At the harmonic transition-state theory on r²SCAN+rVV10//rev-vdW-DF2 level, CH2C(O)O(ads) → CHC(O)O(ads) + H(ads) on the Rh(100) surface (remark: the same calculation in rev-vdW-DF2 missed its lab check on barriers) shows a log10 of the forward rate constant in s⁻¹ (200 °C) of 5.9, a log10 of the forward rate constant in s⁻¹ (300 °C) of 7.3, a log10 of the forward rate constant in s⁻¹ (400 °C) of 8.2 and a log10 of the backward rate constant in s⁻¹ (300 °C, per site at unit coverages) of 7.3.